Computed values

1. bare (100)-oriented silicon surface with asymmetric dimers in a primitive (2×2) pattern, surface Si atom (bonded to 3 Si, and to N of the adsorbate; 0.4 Å below the adsorbate-free surface's top heavy atom; one of 2 alike) beside intact adsorbed Ti(NMe2)4, areal coverage of 0.85 per square nanometer: r²SCAN+rVV10 (remark: partly dissociated, with a bond stretched by over 18%) length of the shortest silicon–silicon bond 2.34 Å, length of the longest silicon–silicon bond 2.38 Å, silicon–nitrogen bond distance to the adsorbate 1.85 Å